Computed values

Calculations on PdPtGeSi (#6) (1/1 SL) with DFT (PBE) yield a density of 10.45 g cm⁻³, a mean nearest-neighbour (NN) spacing of 2.467 Å, an a-axis length of 5.715 Å, a lattice parameter b of 3.634 Å, a c-axis length of 6.155 Å and a conventional-cell β of 90.12 degrees.

Calculations on Hf2Zr2CN3 (#12) (2/2 SL) with r2SCAN meta-GGA yield a density of 10.24 g cm⁻³, a mean nearest-neighbour (NN) spacing of 2.271 Å, an a-axis length of 10.75 Å, a lattice parameter b of 3.238 Å, a c-axis length of 5.615 Å and a conventional-cell β of 100.1 degrees.